First-principles data

r2SCAN+rVV10 gives ferroelectric orthorhombic (Pca2_1) Hf₀.₅Zr₀.₅O₂(111) sandwiched between short-circuited Pt(111) electrodes (6 cation planes thick, ordered alloy, fcc Pt strained to fit the film, abrupt single-domain model, polarization counted from cubic fluorite, with Nb in place of all the outermost cations and 1/2 O added for each outermost cation at its top interface, polarized away from the top interface, at the interface that the polarization points away from) (remark: not checked against measurements; an electrode reconstructed; the film reconstructed here) a number of contacts from film O to electrode Pt, normalized by interface area of 6.6 per nm², a minimum O(film)–Pt(electrode) interatomic distance d_min of 2.02 Å, a mean separation of film O and electrode Pt atoms in contact across the interface of 2.08 Å, a number of contacts from film Nb to electrode Pt, normalized by interface area of 2.2 per nm², a minimum Nb(film)–Pt(electrode) interatomic distance d_min of 3.54 Å and a mean separation of film Nb and electrode Pt atoms in contact across the interface of 3.54 Å.